First-principles data

| Crystal | Space group | System | Functional | Remark | Result |
|---|---|---|---|---|---|
| Cs4 O4 Rh1 | I4/m, tetragonal | - | r2SCAN+D3(BJ) | not the ground state | ΔHf -1.3 eV per atom |
| In2 Ni4 Sr1 | I4/mcm, tetragonal | - | r2SCAN meta-GGA | - | a-axis lattice constant 7.884 Å; c lattice constant 7.825 Å |
| Rh3 V1 (0001) | P63/mmc, hexagonal | 12.8 Å film | vdW-DF-cx | doubtful: it includes the strain energy of another functional's geometry | surface energy σ 2.9 J/m^2 |
| Zr3AlC2 MAX phase | P63/mmc | - | rev-vdW-DF2 | - | N(E) within ~0.4 eV of EF 0.307 states/eV per atom |
| KLiPdCl6 | P312 | (11-20) surface, 6.3 Å film | rSCAN | doubtful: it includes the strain energy of another functional's geometry | surface energy σ 0.2 J/m^2 |
| Au1 In1 Sc1 Zn1 | F-43m, cubic | Cu dopant on a Zn site, 1 in 8 | HISS | - | N(E) within ~0.4 eV of EF 0.234 states/eV per atom |
| VTe5 | Cmcm | sheet, 1 layer | rVV10 | - | ΔHf 0.0 eV per atom |
| Al4 As4 Ga3 In1 Sb4 | P1, triclinic | - | HSE06 hybrid DFT | - | calculated VBM–CBM gap 0.8 eV |
| Ca1 O4 Sb1 | P-1, triclinic | S dopant on an O site (site 2 of 4), 1 in 16 | HSE06 hybrid DFT | - | a-axis lattice constant 5.204 Å; lattice parameter b 5.615 Å; c lattice constant 6.295 Å; mean shortest interatomic distance from the doping site 2.318 Å; ΔV/V (per-atom volumes) 2.469 % |
| Bi1 Sb2 Sc1 Se3 Te3 | Pm, monoclinic | - | PBE0 | - | calculated VBM–CBM gap 1.6 eV |
| Bi2 O6 Pd1 Sr1 | R3, rhombohedral | Lu dopant on a Sr site, 1 in 4 | AM05 | doubtful | net spin magnetic moment per cell 0.458 μB; maximum atom-resolved spin moment 0.077 μB |
| Co5 Ge1 | Cmmm, orthorhombic | neutral missing Co atom (site 1 of 3), 36-atom cell | HSE12 | doubtful: the cells may be in different spin or electronic states, so their differences needn't come from the stated change | N(E) within ~0.4 eV of EF 0.226 states/eV per atom; degree of spin polarisation around EF 0.88 %; net spin magnetic moment per cell 51.34 μB; maximum atom-resolved spin moment 2.126 μB |
| NbPtGe | P-6m2 | - | SevenNet-l3i5 (machine-learned potential) | - | ΔHf -0.4 eV per atom |
| Ni1 Sc1 Ti1 | P-62m, hexagonal | Hf dopant on a Ti site, 1 in 9 | r2SCAN+rVV10 | doubtful: it includes the strain energy of another functional's geometry | substitution energy 0.1 eV |
| O5 Si2 Zn1 (001) | Cmcm, orthorhombic | 14.6 Å film | GGA-PBEsol | - | electron affinity 4.4 eV |
| BaCaF2 | R-3m | - | HSEsol | - | calculated VBM–CBM gap 0.0 eV |
| InMn2GaO6 | R3 | neutral In-on-Mn antisite (site 1 of 2), 40-atom cell | r2SCAN meta-GGA | - | average outward breathing displacement of the defect's nearest neighbours 0.178 Å; largest displacement magnitude among host-lattice atoms 0.229 Å |
| Mg2 Ra1 S3 | Immm, orthorhombic | Bi dopant on a S site (6-fold site), 1 in 27 | r2SCAN meta-GGA | - | calculated largest Eg near the Fermi energy 1.103 eV; calculated electronic gap between occupied and empty levels 0.525 eV |
| As2 Ga1 In3 P1 Sb1 | C2, monoclinic | - | r2SCAN meta-GGA | - | mean atomic volume 28 Å³/atom |
| Mo1 W5 (110) | C2/m, monoclinic | 9.0 Å film | optB88-vdW | - | workfunction 4.3 eV |
| Mo1 S3 Se1 W1 | Pmn21, orthorhombic | 2D sheet, 2 layers | r2SCAN+rVV10 | doubtful | electron affinity 4.5 eV |
| Al2 As2 Ga1 P1 | Immm, orthorhombic | - | GGA-PBEsol | - | θD from elastic constants 351.8 K |
| UAl3 | Pm-3m | neutral H interstitial, 32-atom cell, U-rich | HSE06 hybrid DFT | doubtful: it includes the strain energy of another functional's geometry | defect formation enthalpy ΔHf 0.2 eV |
| Cu5 Rh1 (010) | C2/m, monoclinic | 5.4 Å film | r2SCAN meta-GGA | - | surface energy σ 1.9 J/m^2 |